crystal, symmetry, functional, result
Y₄Si₇, C2/m, r2SCAN, "electrons per atom (filled shells, Y 4d) 2.3; band centre from the Fermi level (filled shells, Y 4d) -2.90 eV; electrons per atom (filled shells, Si 3p) 2.9; band centre from the Fermi level (filled shells, Si 3p) -4.23 eV"
KCuZrTeSe₂, Cmcm, r2SCAN+rVV10, "electrons per atom (filled shells, K 3p) 6.0; band centre from the valence band top (filled shells, K 3p) -14.88 eV; electrons per atom (filled shells, Cu 3d) 9.7; band centre from the valence band top (filled shells, Cu 3d) -3.06 eV; electrons per atom (filled shells, Zr 4d) 2.8; electrons per atom (filled shells, Te 5s) 1.8"
Ba₃(CO₃)Cl₄, Pnma, r2SCAN, "electrons per atom (filled shells, Ba 5p) 6.0; band centre from the valence band top (filled shells, Ba 5p) -10.73 eV; electrons per atom (filled shells, C 2p) 1.4; band centre from the valence band top (filled shells, C 2p) -5.59 eV; electrons per atom (filled shells, O 2p) 4.9; band centre from the valence band top (filled shells, O 2p) -2.82 eV"
LuTa6Cl18, R-3, r2SCAN+rVV10, "electrons per atom (filled shells, Lu 5d) 1.7; electrons per atom (filled shells, Lu 4f) 14; band centre from the valence band top (filled shells, Lu 4f) -5.39 eV; electrons per atom (filled shells, Ta 5d) 3.5; band centre from the valence band top (filled shells, Ta 5d) -3.44 eV; electrons per atom (filled shells, Cl 3p) 5.3"